| Crystal | Space group | System | Theory | Remark | Result |
|---|---|---|---|---|---|
| KLaSnNbO6 | F-43m, No. 216 | pressurized to 2.5 GPa | optB88-vdW | - | density of states within about 0.2 eV of the Fermi energy 0.589 states/eV per atom |
| NiC6 | P6/mmm, No. 191 | - | GFN1-xTB (tight binding) | - | density of states within about 0.2 eV of the Fermi energy 0.110 states/eV per atom; elastic modulus C11 890.0 GPa; elastic modulus C12 239.4 GPa; elastic modulus C13 41.18 GPa; elastic modulus C33 121.0 GPa; elastic modulus C44 -21.90 GPa |
| IrRhCo2 | Cm, No. 8 | uniaxial strain ∥ [010]: +2%, transverse dimensions constant | TPSS | - | density of states within about 0.2 eV of the Fermi energy 1.445 states/eV per atom; mean Fermi velocity ⟨v_F⟩ 2.912 10⁵ m/s; spin polarisation near the Fermi level -7.28 %; largest atomic spin magnetic moment 1.465 μ_B |
| Pt4HfSi3 | Pm | - | revTPSS | - | density of states within about 0.2 eV of the Fermi energy 0.358 states/eV per atom |
| BaHfInSn2 | Cmmm | - | DFT-PBEsol | - | density of states within about 0.2 eV of the Fermi energy 0.646 states/eV per atom |
| Ni6GaSi | P4/mmm, No. 123 | uniaxial strain ∥ [110]: +2%, transverse dimensions constant | optB88-vdW | - | density of states within about 0.2 eV of the Fermi energy 0.933 states/eV per atom |
| FePtO3 | Cmcm, No. 63 | pressurized to 4 GPa | DFT-PBE | - | density of states within about 0.2 eV of the Fermi energy 0.606 states/eV per atom; spin polarisation near the Fermi level -98.98 %; largest atomic spin magnetic moment 3.468 μ_B |
| Hf3Ti2N5 | R-3m, No. 166 | uniaxially strained by +2% along [0001] | DFT-PBE | - | density of states within about 0.2 eV of the Fermi energy 0.368 states/eV per atom; ΔE vs. the undeformed cell 4.499 meV atom⁻¹; uniaxial stress (tension positive) 6.823 GPa |
| ScNbSi2 | Pmc21 | - | PW91 | - | density of states within about 0.2 eV of the Fermi energy 0.265 states/eV per atom |
| Li6CdZn | R-3m, No. 166 | -3.6% equibiaxial strain in (0001) | TPSS | - | density of states within about 0.2 eV of the Fermi energy 0.416 states/eV per atom; ΔE vs. the undeformed cell 9.205 meV atom⁻¹; average in-plane stress (σ_xx + σ_yy)/2 (tensile > 0) -2.082 GPa |
| CoPt3Si4 | Pm, No. 6 | +0.5% equibiaxial strain in (001) | AM05 | - | density of states within about 0.2 eV of the Fermi energy 0.276 states/eV per atom |
| FeCo2 | P-3m1, No. 164 | - | PW91 | - | density of states within about 0.2 eV of the Fermi energy 0.984 states/eV per atom; mean Fermi velocity ⟨v_F⟩ 3.118 10⁵ m/s; spin polarisation near the Fermi level -62.22 %; largest atomic spin magnetic moment 2.481 μ_B |
| RhGe | Pm-3m | +6.75% shear strain between [110] and [001] | DFT-PBE | - | density of states within about 0.2 eV of the Fermi energy 1.193 states/eV per atom; mean Fermi velocity ⟨v_F⟩ 3.350 10⁵ m/s; ΔE vs. the undeformed cell 7.704 meV atom⁻¹; σ_shear 2.626 GPa |
| Ag4Cu3Al | Pmm2, No. 25 | +2% equibiaxial strain in (100) | DFT-PBEsol | - | density of states within about 0.2 eV of the Fermi energy 0.309 states/eV per atom; ΔE vs. the undeformed cell 6.020 meV atom⁻¹; average in-plane stress (σ_xx + σ_yy)/2 (tensile > 0) 3.493 GPa |
| Ni3Ag3Sn2 | Pm, No. 6 | +3.6% equibiaxial strain in (001) | DFT-PBEsol | - | density of states within about 0.2 eV of the Fermi energy 0.478 states/eV per atom |
| TaWN2 | Pmm2 | +1.5% biaxial strain in the (100) plane | DFT (LDA) | - | density of states within about 0.2 eV of the Fermi energy 0.412 states/eV per atom; mean Fermi velocity ⟨v_F⟩ 4.831 10⁵ m/s |
| Ru4GeSi | P-6m2, No. 187 | pressurized to 2 GPa | DFT-PBEsol | - | density of states within about 0.2 eV of the Fermi energy 1.355 states/eV per atom; spin polarisation near the Fermi level -16.39 % |
| AlNbRu6 | P4/mmm | +3.6% biaxial strain in the (001) plane | LAK | - | density of states within about 0.2 eV of the Fermi energy 1.316 states/eV per atom |
| WMo | P21/m, No. 11 | - | DFT-PBE | - | density of states within about 0.2 eV of the Fermi energy 0.540 states/eV per atom; mean Fermi velocity ⟨v_F⟩ 7.110 10⁵ m/s |
| MoRu9 | P-6m2, No. 187 | -0.5% equibiaxial strain in (0001) | DFT-PBEsol | - | density of states within about 0.2 eV of the Fermi energy 0.839 states/eV per atom; ΔE vs. the undeformed cell 1.562 meV atom⁻¹; average in-plane stress (σ_xx + σ_yy)/2 (tensile > 0) -3.578 GPa |
| ScIn2P2As | P-6m2 | - | TPSS | - | density of states within about 0.2 eV of the Fermi energy 0.096 states/eV per atom |
| Ni4SiGe3 | Cm, No. 8 | - | optB88-vdW | - | density of states within about 0.2 eV of the Fermi energy 0.360 states/eV per atom |
| BeFeNi2 | P4/mmm, No. 123 | +1.5% equibiaxial strain in (001) | DFT-PBEsol | - | density of states within about 0.2 eV of the Fermi energy 0.557 states/eV per atom; spin polarisation near the Fermi level -21.78 %; largest atomic spin magnetic moment 2.651 μ_B |
| Ta2ZrCN2 | Pm | - | DFT-PBE | - | density of states within about 0.2 eV of the Fermi energy 0.444 states/eV per atom |
| VWGeSi3 | Amm2 | - | DFT (LDA) | - | density of states within about 0.2 eV of the Fermi energy 0.340 states/eV per atom |
| BaHg | Pm-3m, No. 221 | +2% equibiaxial strain in (001) | DFT-PBE | - | density of states within about 0.2 eV of the Fermi energy 0.743 states/eV per atom; mean Fermi velocity ⟨v_F⟩ 6.209 10⁵ m/s; average in-plane stress (σ_xx + σ_yy)/2 (tensile > 0) 0.902 GPa |
| Hf3VCN3 | I4mm, No. 107 | - | MS2 | doubtful | density of states within about 0.2 eV of the Fermi energy 0.447 states/eV per atom |
| B2 MgAg | Pm-3m | - | DFT-PBE | - | density of states within about 0.2 eV of the Fermi energy 0.275 states/eV per atom; mean Fermi velocity ⟨v_F⟩ 13.27 10⁵ m/s |
| vanadium carbide | Fm-3m, No. 225 | fixed TiC cell | rSCAN | - | density of states within about 0.2 eV of the Fermi energy 0.662 states/eV per atom; mean Fermi velocity ⟨v_F⟩ 4.159 10⁵ m/s |
| W3Ge2Si4 | Fmm2, No. 42 | +1.6% equibiaxial strain in (010) | revPBE | doubtful | density of states within about 0.2 eV of the Fermi energy 0.143 states/eV per atom |
| TaReS4 | P-6m2, No. 187 | - | PBE+D3(BJ) | - | density of states within about 0.2 eV of the Fermi energy 0.675 states/eV per atom; spin polarisation near the Fermi level 10.73 %; largest atomic spin magnetic moment 0.261 μ_B |
| TaWMo2 | P2/m, No. 10 | +2% equibiaxial strain in (001) | DFT-PBEsol | - | density of states within about 0.2 eV of the Fermi energy 0.434 states/eV per atom; mean Fermi velocity ⟨v_F⟩ 7.001 10⁵ m/s |